DFT results

At the LAK on r2SCAN geometries level, an O atom (bonded to 4 In; 3.44 Å from the defect) at an O vacancy (charge 0; the missing O was bonded to 4 In; nearest metals In at 1.6 Å, In at 1.8 Å, In at 2.2 Å, In at 2.5 Å and In at 3.6 Å) in amorphous-phase In2O3 (remark: such values missed their lab check; a learned potential made the glass) shows an oxygen-17 quadrupolar coupling C_Q of -1.83 MHz.